{"compound": "tetragonal Fe3Co", "space_group": "P4/mmm, No. 123", "system": "(110) facet", "method": "r2SCAN", "surface energy σ [J m-2]": 2.79}
{"compound": "monoclinic Dy2PdGe", "space_group": "P21/m, No. 11", "system": "(100) facet", "method": "r2SCAN", "surface energy σ [J m-2]": 0.97}
{"compound": "Ag8Ga7CrO16", "space_group": "R-3m", "system": "(01-18) surface", "method": "r2SCAN", "remark": "may be polar", "surface energy σ [J m-2]": 1.35}
{"compound": "cubic Mo3Ir", "space_group": "Pm-3n, No. 223", "system": "(111) facet", "method": "PBEsol", "surface energy σ [J m-2]": 3.23}
{"compound": "GdRu4Sn4Sb2", "space_group": "I-42m", "system": "(103) surface", "method": "r2SCAN", "surface energy σ [J m-2]": 1.37}
{"compound": "NaGd2CuS4", "space_group": "Cmcm", "system": "(011) surface", "method": "r2SCAN", "surface energy σ [J m-2]": 0.65}
{"compound": "tetragonal S2O5F2", "space_group": "P-421c, No. 114", "system": "(101) facet", "method": "r2SCAN+rVV10", "surface energy σ [J m-2]": 0.13}
{"compound": "hexagonal Ta2AuAl3", "space_group": "P63/mmc, No. 194", "system": "(20-21) facet", "method": "r2SCAN", "surface energy σ [J m-2]": 2.00}
{"compound": "A15 triniobium aluminide", "space_group": "Pm-3n, No. 223", "system": "(210) facet", "method": "r2SCAN+rVV10", "surface energy σ [J m-2]": 2.42}
{"compound": "tetragonal Ba3LaIn4", "space_group": "P4/mmm, No. 123", "system": "(111) facet", "method": "PBEsol", "surface energy σ [J m-2]": 0.61}
{"compound": "rhombohedral Zr4O", "space_group": "R-3, No. 148", "system": "(2-1-16) facet", "method": "PBEsol", "surface energy σ [J m-2]": 1.89}
{"compound": "tetragonal Co2Be", "space_group": "I4/mmm, No. 139", "system": "(102) facet", "method": "r2SCAN", "surface energy σ [J m-2]": 2.65}